DFT results

Calculations on PbSiN₂ (I4̄2d) (on the lattice of CaSiN2) with HSE06 hybrid DFT yield a calculated smallest direct gap of 1.580 eV.